- Sc2InP (space group R-3m): DFT (r2SCAN) electric field gradient (EFG) V_zz at scandium nuclei 0.48 ×10²¹ V/m², EFG asymmetry parameter η at the Sc site 0.00, magnitude of the Sc quadrupole coupling constant 2.53 MHz, highest nuclear quadrupole resonance frequency of scandium 0.542 MHz, electric field gradient (EFG) V_zz at indium nuclei -26.8 ×10²¹ V/m², EFG asymmetry parameter η at the In site 0.00